Q: What does rVV10 give for WVS3Se (P3m1) (+1.5% biaxial strain in the (0001) plane)?
A: The lowest ω$_{opt}$(Γ) (< 0 if imaginary) is 27.16 cm-1.

Q: What does MACE-MPA-0 (machine-learned potential) give for argutite (GeO$_{2}$) ([001], [100] shear strain component = +5.4%)?
A: The lowest ω$_{opt}$(Γ) (< 0 if imaginary) is 157.3 cm-1.

Task: estimate the HSE06+D3 result for hcp Ar (at 2 GPa).
Answer: lowest ω$_{opt}$(Γ) (< 0 if imaginary) 44.08 cm-1

Q: What does DFT (PBEsol) give for TiNH (F$\bar{4}$3m, #216) (remark: doubtful)?
A: The lowest ω$_{opt}$(Γ) (< 0 if imaginary) is -166.0 cm-1.

Q: What does SG4 give for TaSiP (P4/nmm, #129)?
A: The lowest ω$_{opt}$(Γ) (< 0 if imaginary) is 96.74 cm-1.

Q: What does hybrid DFT (HSE06) give for VWAl (Cmcm, #63)?
A: The lowest ω$_{opt}$(Γ) (< 0 if imaginary) is 81.67 cm-1.

Q: What does hybrid DFT (HSE06) give for TlFeB$_{2}$O$_{6}$ (R$\bar{3}$, #148) (remark: not the ground state)?
A: The lowest ω$_{opt}$(Γ) (< 0 if imaginary) is 142.8 cm-1.

Task: estimate the PET-OMat-S (machine-learned potential) result for InHf4N4 (I4/m).
Answer: lowest ω$_{opt}$(Γ) (< 0 if imaginary) 49.70 cm-1

Task: estimate the PET-OMAD-S (machine-learned potential) result for LiO$_{8}$ (Cm, #8).
Answer: lowest ω$_{opt}$(Γ) (< 0 if imaginary) -55.04 cm-1

Q: What does HSEsol give for PtAg$_{3}$ (Pm$\bar{3}$m, #221)?
A: The lowest ω$_{opt}$(Γ) (< 0 if imaginary) is 118.0 cm-1.

Task: estimate the DFT (r2SCAN) result for Hf$_{4}$SnPbAs$_{6}$ (I$\bar{4}$2m, #121) (biaxially strained by +0.8% in the (100) plane).
Answer: lowest ω$_{opt}$(Γ) (< 0 if imaginary) 12.82 cm-1

Q: What does rVV10 give for Br$_{2}$ICl (C2/m, #12) (biaxially strained by +1.5% in the (001) plane) (remark: doubtful: it relaxed to a cell whose proportions differ from the given one's by over 8%)?
A: The lowest ω$_{opt}$(Γ) (< 0 if imaginary) is 26.95 cm-1.

Q: What does DFT (r2SCAN) give for InGaP$_{2}$ (R3m, #160)?
A: The lowest ω$_{opt}$(Γ) (< 0 if imaginary) is 48.26 cm-1.

Task: estimate the PET-OMAD-S (machine-learned potential) result for VRhZn (P4/nmm, #129) (biaxially strained by -2% in the (001) plane).
Answer: lowest ω$_{opt}$(Γ) (< 0 if imaginary) 99.27 cm-1

Task: estimate the DFT (r2SCAN) result for BaSrICl$_{3}$ (R3m, #160).
Answer: lowest ω$_{opt}$(Γ) (< 0 if imaginary) 44.05 cm-1, average high-frequency dielectric constant 2.911, n$_{avg}$ (long-wavelength limit, mean over directions) 1.706 and birefringence (n$_{e}$ − n$_{o}$) -0.010

Task: estimate the SevenNet-0 (machine-learned potential) result for CdSiF$_{6}$ (Fm$\bar{3}$m, #225).
Answer: lowest ω$_{opt}$(Γ) (< 0 if imaginary) -55.18 cm-1